Cu₂PtNiAl₄ (Fmm2); r2SCAN+rVV10; density of states within about 0.4 eV of the Fermi level: 0.230 states/eV per atom; energy relative to the P4/mmm order: -11.89 meV/atom
LaYIr₂Zn (Pmmn), under 4.5 GPa pressure; r²SCAN; density of states within about 0.4 eV of the Fermi level: 0.518 states/eV per atom